DFT results

Q: What does HSE06 (partly with r²SCAN force constants) + T-matrix and Boltzmann transport give for an Ag_Ga center in rhombohedral ZnInGaO₄ (R3m, #160) (ordered model, neutral, 1e20 defects/cm³) (remark: the same calculation in r2SCAN missed its lab check; the real, disordered material conducts heat much less well)?
A: The lattice thermal conductivity perpendicular to the c axis at room temperature is 21.7 W/(m K) and the lattice contribution to the thermal conductivity in the c direction at room temperature is 15.9 W/(m K).

Task: estimate the LDA result for a perovskite CaTiO₃ supercell of 8 formula units with 1 Ca replaced by La and another 1 by Li (lowest arrangement found, stress-free, space group Pm, pseudocubic axes a ≤ b ≤ c) (remark: not checked against measurements; the perovskite cell's tilts and polarity may come from its cation order).
Answer: average cation–anion–cation bond angle between linked octahedra 153.0 ° and largest deviation of α, β or γ from 90° 1.2 °

Q: What does DD-r²SCAN give for the Be_Ga–Zn_Ga center in GaN (in its lowest form at each charge) (remark: the pair may not be bound; not checked against measurements)?
A: The Ω_rel for q = -2 with E_F at the valence-band maximum is -4.1 Å³, the relaxation volume in charge state -2 with the Fermi level at the conduction band minimum is -16.1 Å³, the rate of change of the formation energy with equibiaxial tensile strain in (001), charge -2, Fermi level at the top of the valence band is 135 meV/%, the rate of change of the formation energy with uniaxial-stress tensile strain along [100], q = -2, Fermi energy at the valence band edge, lowest value over orientations is 42 meV/% and the upper limit over orientations of the formation energy vs. tensile strain slope, uniaxial stress along [100], charge -2, Fermi energy at the valence band edge is 49 meV/%.

Task: estimate the DD-r²SCAN result for the Hf_Ga–V_Ga center in β-Ga₂O₃ (C2/m, #12) (on the Ga site with 4 O neighbours at a mean 1.84 Å and the Ga site with 4 O neighbours at a mean 1.84 Å, net spin 1 μB at charge -1 and 0 μB at charge -2, in a metastable form at charge -2) (remark: it has rearranged away from the named sites; one charge is never the lowest (negative U); the host also self-traps holes; such values missed their lab check).
Answer: E_em for hole capture at q = -2 (vertical, if radiative) 1.69 eV and E_abs for hole photoemission to the valence band from q = -1 (vertical) 4.45 eV